DFT results

compound  space group  system  method  isomer shift against CaSnO3 or SnO2 (Sn) [mm/s]  quadrupole splitting (Sn) [mm/s]  field gradient Vzz (Sn) [×10²¹ V/m²]  field gradient's asymmetry (Sn)
Cr₂Pd₉Sn  No. 123  recoil-free γ-ray resonance absorption by tin-119  r2SCAN  1.64  0.06  -0.77  0.00
Ca2Ir5SnSi2  P4/mbm  119Sn Mössbauer spectrum  r2SCAN  1.36  -0.70  8.50  0.00
CaAu2SnSe4  I222  119Sn Mössbauer spectrum  r2SCAN+rVV10  1.69  -0.29  3.30  0.54
La₈RuSn₂  No. 12  recoil-free γ-ray resonance absorption by tin-119  r2SCAN  1.80  0.50  -5.38  0.85
Zr4AlSnC2  P-6m2  119Sn Mössbauer spectrum  r2SCAN  2.09  2.66  -32.1  0.00
TlSnS₃  No. 2  recoil-free γ-ray resonance absorption by tin-119  r2SCAN+rVV10  1.27  0.31  -3.48  0.60
Rb₂SnBr₄  No. 65  recoil-free γ-ray resonance absorption by tin-119  r2SCAN+rVV10  4.25  -0.25  2.73  0.88
LiBaPt₂Sn₂  No. 164  recoil-free γ-ray resonance absorption by tin-119  r2SCAN  1.82  -0.72  8.67  0.00
AgGa₂Sn₂  No. 127  recoil-free γ-ray resonance absorption by tin-119  r2SCAN  2.88  -0.66  7.95  0.06
ScCoPdSn  No. 216  recoil-free γ-ray resonance absorption by tin-119  r2SCAN  1.33  -0.03  0.30  0.00
SrCa₂Ag₂Sn₂  No. 166  recoil-free γ-ray resonance absorption by tin-119  r2SCAN  1.74  -0.08  0.91  0.00
Ca₃Ni₄Sn₄  No. 217  recoil-free γ-ray resonance absorption by tin-119  r2SCAN  1.84  1.62  -19.5  0.00